Calculations on V3SnN in Pm-3m with DFT-PBEsol yield a room-temperature resistivity of 81 μΩ·cm. With DFT-PBEsol, we obtain for cubic NiCu3 in Pm-3m a room-temperature resistivity of 3 μΩ·cm. As measured, Cu0.75Ni0.25 (alloy, Fm-3m) has a resistivity of 30.6 μΩ cm (polycrystal, 293 K, annealed, nominal composition). Calculations on monoclinic Ru2RhPt in P2/m with DFT-PBEsol yield a room-temperature resistivity of 9 μΩ·cm. With DFT-PBEsol, we obtain for tetragonal SiP (silicon phosphide) in I4mm (cell parameters taken from GeP) a room-temperature resistivity of 8 μΩ·cm. Calculations on trigonal LiAu2ZnAl in P3m1 (cell parameters taken from MgAu2ZnAl) with DFT-r2SCAN yield a room-temperature resistivity of 14 μΩ·cm. With DFT-r2SCAN, we obtain for tetragonal TiNbCu2 in P4/mmm (remark: doubtful) a room-temperature resistivity of 24 μΩ·cm. Calculations on tetragonal CaY2InO in P4/mmm with DFT-r2SCAN yield a room-temperature resistivity of 29 μΩ·cm. With DFT-r2SCAN, we obtain for orthorhombic Sr2AuCu in Amm2 a room-temperature resistivity of 16 μΩ·cm. Calculations on tetragonal TaNi in P4/mmm with DFT-r2SCAN yield a room-temperature resistivity of 16 μΩ·cm. With DFT-PBEsol, we obtain for CaPdCu in Imma a room-temperature resistivity of 8 μΩ·cm. Calculations on cubic Y3HfO in Pm-3m with DFT-r2SCAN yield a room-temperature resistivity of 56 μΩ·cm. With DFT-r2SCAN, we obtain for orthorhombic Ta2VN3 in Ima2 a room-temperature resistivity of 15 μΩ·cm.